Computed values

Compound  Space group  System  Functional  Remark  Result
zirconium palladium telluride Zr6PdTe2  P-62m  (10-10) face, 6.7 Å thick film  r²SCAN  -  mean distance to the nearest neighbour 2.858 Å; distance between the film's outermost nuclei 4.722 Å; shortest distance between two atoms 2.660 Å
intermetallic Ti2MoCu  Fm-3m  -  GGA-PBEsol  -  energy of formation -0.13 eV/atom
intermetallic RuCo4NiCu2  Immm  -  r²SCAN  -  density 9.411 g/cm³; mean distance to the nearest neighbour 2.497 Å; lattice constant a 4.995 Å; lattice constant b 5.011 Å; lattice constant c 7.368 Å; mean distance from Ni to its 12 nearest neighbours 2.536 Å
V5Mo  Cmmm  (100) surface, 6.3 Å film  PET-MAD-S 1.6 (machine-learned potential)  -  surface energy 2.81 J/m2
sodium silver titanium telluride NaAg3TiTe4  P-43m  Mg_{Ag} center, 1 in every 12 substituted  AM05  -  net spin moment of the cell 1 μB; largest spin moment on one atom 0.495 μB
MnRuFeGa  R3m  -  GGA-PBEsol  -  lattice constant a 4.088 Å; lattice constant c 9.993 Å
Ge2AlTaO6  -  Bi substituting for Ge in a sheet, 1 in 6  HSE  doubtful  electron affinity 2.62 eV
ordered Si0.5Sn0.5  P-3m1  (10-10) face, H-passivated thin film, t = 3.7 Å  HSE  -  distance between the film's outermost nuclei other than H 2.475 Å; shortest distance between two atoms other than H 2.329 Å
Pt2AgGe  C2/m  -  r2SCAN+D3(BJ)  -  density of states within about 0.4 eV of the Fermi level 0.318 states/eV per atom
In5CN4  I4/m  -  DFT-LDA  -  density of states within about 0.4 eV of the Fermi level 0.387 states/eV per atom
LuBiO4  C2/c  neutral Lu vacancy, 24-atom cell  AM05  -  theoretical gap between filled and empty levels 0.000 eV
intermetallic WPtAl  I-4m2  C_{i}^{×} center, 24-atom simulation cell, with respect to the elemental phases  r²SCAN  -  defect formation energy 1.31 eV
K2Li3AgV2O8  P-4  -  r²SCAN  -  energy of formation -2.29 eV/atom
Ba3SiGe2O9  R-3m  -  DFT-LDA  -  volume 12.4 Å³/atom
ordered AlP0.8Sb0.2  I-4  (100) face, 4.4 Å thick film  HSE  -  electron affinity 4.82 eV
magnesium cadmium mercury sulfide MgCdHgS3  P3m1  Cu_{Hg} center (site 2 of 2), 1 in every 6 substituted  HSE  -  theoretical gap between filled and empty levels 0.000 eV